DFT results

Q: What does r2SCAN give for MgCuN (#131)?
A: The density ρ is 4.598 g cm⁻³, the mean nearest-neighbour distance is 1.957 Å, the a is 3.576 Å, the lattice constant c is 5.754 Å and the mean distance between the magnesium site and the 4 closest atoms is 2.295 Å.

Task: estimate the PET-OMat-S (machine-learned potential) result for LaRh₃Al₂ (#191).
Answer: B0 131 GPa

Task: estimate the r2SCAN result for TiSi3C4 (Pmm2) (+0.5% biaxial strain in the (001) plane) (remark: without LO-TO splitting).
Answer: maximum zone-center phonon frequency (no LO-TO splitting) 842 1/cm

Task: estimate the MACE-MPA-0 (machine-learned potential) result for TiMo₃N₄ (#164).
Answer: E_form -0.71 eV/atom

Task: estimate the PBEsol result for In₂AlBAs₄ (#38) (remark: without LO-TO splitting).
Answer: maximum zone-center phonon frequency (no LO-TO splitting) 528 1/cm

Q: What does PBEsol give for Hg2B (P-3m1)?
A: The lowest optical-branch frequency at the BZ center (negative for an imaginary mode) is -101.6 1/cm.

Q: What does SCAN give for Ti3VC2N2 (P4mm)?
A: The volume per atom is 9.5 Å3/atom.

Task: estimate the LDA result for NbMoSeTe3 (P3m1) (-1.5% biaxial strain in the (0001) plane).
Answer: computed Eg 0.00 eV

Q: What does HSE06 give for Zr5Ru3 (P4/mmm) (remark: without LO-TO splitting)?
A: The maximum zone-center phonon frequency (no LO-TO splitting) is 263 1/cm.

Q: What does HSE06 give for TaNb₅Si₂ (#115)?
A: The E_form is -0.44 eV/atom.

Q: What does vdW-DF give for Y₂PdGa (#38)?
A: The volume per atom is 24.1 Å3/atom.

Task: estimate the HSE06 result for Ca₂AuCuP₂ (#187) (ε_biax = +1% in the (101̄0) plane).
Answer: lowest optical-branch frequency at the BZ center (negative for an imaginary mode) 74.07 1/cm

Q: What does PBEsol give for TaMo₂ (#129)?
A: The E_form is -0.10 eV/atom.

Q: What does r2SCAN give for Ca₄TeSI₂ (#10) (lattice parameters set to Ba₄TeSI₂ values)?
A: The density of electronic states g(E) within roughly 0.2 eV on either side of the Fermi level is 0.509 states/eV per atom.

Task: estimate the SevenNet-l3i5 (machine-learned potential) result for Hf₂Ti₃Rh (#166).
Answer: C44 26.14 GPa, Poisson's ratio (Voigt–Reuss–Hill average) 0.386, polycrystalline P-wave velocity 4.304 km/s, speed of sound (shear waves, polycrystal) 1.857 km/s and θD from elastic constants 237.7 K

Q: What does LDA give for InHS (#2)?
A: The volume per atom is 20.1 Å3/atom.